Simulation summary

DFT-r2SCAN predicts that a (11-20) thin film of SnGa2Au2Sr (ca. 9 Å thick) has a DOS within ~0.2 eV of EF of 0.417 states/eV per atom.
DFT-PBEsol predicts that the (0 1 0) surface of monoclinic BiYO4 (space group No. 15) (16.6 Å thick film) has an IP of 7.05 eV.
DFT-HSE06 predicts that rhombohedral MoRaF6 (space group No. 166) (remark: doubtful: the cells may differ in a second way, such as a distortion that only some of them made, so their differences needn't come from the stated change) has a computed largest gap near EF of 3.587 eV and a computed HOMO-LUMO energy gap ΔEHL of 2.171 eV.
DFT-r2SCAN gives neutral carbon at an interstitial site (C_i) in hexagonal Ni2W (space group No. 191) (36 atoms/cell) (remark: doubtful) a DOS within ~0.4 eV of EF of 0.658 states/eV per atom.
optPBE-vdW gives TiVPd4 (space group C2/m) a DOS within ~0.4 eV of EF of 0.868 states/eV per atom.
DFT (LDA) predicts that the (1 1 0) surface of tetragonal In4ZrSc5 (space group No. 123) (9.3 Å thick film) (remark: doubtful: it includes the strain energy of another functional's geometry) has a surface energy per unit area of 1.37 J m⁻².
DFT-HSE06 gives Ir substituting for Pt (4-fold site) in Y2FePt3Ge4 (space group P-4m2) (1 in 12) an energy of substitution of 0.28 eV.
DFT-r2SCAN gives the (1 0 0) surface of tetragonal Al5Co2Ta (space group No. 139) (5.8 Å thick film) a mean nearest-neighbour distance of 2.466 angstrom, a film thickness (nucleus to nucleus) of 4.029 angstrom and a smallest interatomic separation of 2.354 angstrom.
DFT-r2SCAN gives the (1 0 1) surface of tetragonal ordered Sn0.2Ge0.8 (space group No. 88) (H-passivated thin film, t = 9.9 Å) an EA of 3.52 eV.
r2SCAN+SOC predicts that Al substituting for Ga in Ti5IrGa2 (space group I4/mmm) (25% Al) has a DOS within ~0.4 eV of EF of 0.768 states/eV per atom.
DFT-HSE06 predicts that a neutral calcium-site vacancy (VCa) (8-fold site) in monoclinic PtCa2Ge2 (space group No. 12) (30 atoms/cell) has a DOS within ~0.4 eV of EF of 0.370 states/eV per atom.
DFT-HSE06 gives the (11-20) surface of NiAg2Al5 (space group R3m) (4.3 Å film) (remark: doubtful: it includes the strain energy of another functional's geometry) a surface energy per unit area of 0.97 J m⁻².
DFT-r2SCAN predicts that a neutral indium antisite on the lanthanum site (InLa) (14-fold site) in trigonal In3La9C2 (space group No. 164) (28-atom supercell, referenced to the pure elements) has a formation enthalpy of 0.86 eV.
vdW-DF2 gives tin at the germanium position (SnGe) in rhombohedral Cr2ZnGeO6 (space group No. 146) (substituted fraction x = 1/4) a computed largest gap near EF of 1.623 eV and a computed HOMO-LUMO energy gap ΔEHL of 1.623 eV.
BEEF-vdW predicts that Hf4Zr4CN (space group C2/m) has a mean atomic volume of 18.9 A^3/atom.
r2SCAN+D3(BJ)-ATM gives the (10-10) surface of rhombohedral ScMgS2 (space group No. 166) (10.4 Å thick film) a surface energy per unit area of 1.21 J m⁻².
SevenNet-l3i5 (machine-learned potential) gives monoclinic La4GeSb (space group No. 11) (remark: doubtful: it relaxed to a cell whose proportions differ from the given one's by over 8%) a bulk modulus of 43 GPa.
DFT-PBEsol predicts that the (1 0 0) surface of orthorhombic W3VN4 (space group No. 44) (5.7 Å thick film) has a work function of 4.62 eV.
r2SCAN+rVV10 predicts that a neutral lithium antisite on the manganese site (LiMn) in orthorhombic MnLiO2 (space group No. 70) (32-atom supercell, referenced to the pure elements) has a formation enthalpy of 0.46 eV.
AM05 predicts that gold at the tin position (AuSn) in monoclinic GaSnF5 (space group No. 15) (substituted fraction x = 1/4) has a net spin magnetization integrated over the cell of 1 Bohr magnetons and a largest on-site spin moment of 0.505 Bohr magnetons.
vdW-DF-C09 gives the (0 0 1) surface of orthorhombic GaRh5Y6 (space group No. 71) (21.7 Å thick film) a DOS within ~0.2 eV of EF of 0.613 states/eV per atom.
DFT-HSE06 predicts that Li4SnPbI8 (space group P-1) (remark: doubtful: it includes the strain energy of another functional's geometry) has a mixing energy relative to Li2SnI4 and Li2PbI4 in the C2/m structure of 0.201 meV per atom.
DFT-HSE06 predicts that the (11-20) surface of MgCu2Se2 (space group R-3m) (7.8 Å film) has an EA of 3.78 eV.
DFT (LDA) predicts that manganese at the gallium position (MnGa) in zinc-blende GaN (space group No. 216) (substituted fraction x = 1/16) has a net spin magnetization integrated over the cell of 4 Bohr magnetons and a largest on-site spin moment of 3.356 Bohr magnetons.
r2SCAN+rVV10 predicts that tetragonal NiIr4Ru4 (space group No. 139) has a DOS within ~0.2 eV of EF of 0.831 states/eV per atom.
DFT-HSE06 gives neutral fluorine at an interstitial site (F_i) in monoclinic GaB2As2Sb (space group No. 8) (30 atoms/cell) a DOS within ~0.4 eV of EF of 0.066 states/eV per atom.
DFT-PBEsol predicts that the (001) surface of Ta6WMo5 (space group Immm) (13.5 Å film) has a DOS within ~0.2 eV of EF of 0.820 states/eV per atom.
DFT-r2SCAN predicts that antimony at the tellurium position (SbTe) in orthorhombic AgLaSrSTe2 (space group No. 63) (substituted fraction x = 1/12) has an a-axis lattice constant of 4.460 angstrom, a cell parameter along the b axis of 14.60 angstrom, a c lattice constant of 10.98 angstrom, a mean distance between the dopant and the closest atom of 2.769 angstrom and a relative change in mean atomic volume of -0.318 %.
r2SCAN+rVV10 gives the (110) surface of CoCrO4 (space group Cmcm) (13.4 Å film) an EA of 4.65 eV.
DFT-r2SCAN predicts that a neutral oxygen self-interstitial (O_i) in monoclinic Ti2HfO6 (space group No. 8) (36 atoms/cell) has a largest host-atom relaxation distance of 0.408 angstrom.
Experiment gives CuWO4 (P-1) a band gap of 2.3 eV. DFT-r2SCAN gives monoclinic wolframite-type CuWO4 (space group P2/c) (remark: not the ground state) a computed largest gap near EF of 1.091 eV and a computed HOMO-LUMO energy gap ΔEHL of 0.566 eV.
DFT-HSE06 predicts that the (1 1 0) surface of orthorhombic La2OSe2 (space group No. 36) (12.0 Å thick film) (remark: doubtful: it includes the strain energy of another functional's geometry) has a surface energy per unit area of 0.87 J m⁻².